DFT results

ZrMo4VN6 in R3, No. 146 by r2SCAN meta-GGA → ΔE_f -0.7 eV per atom
HfPt2S2Se4 in Cm, No. 8 by optB88-vdW → hole eff. mass (directional harmonic avg.) 0.818 mₑ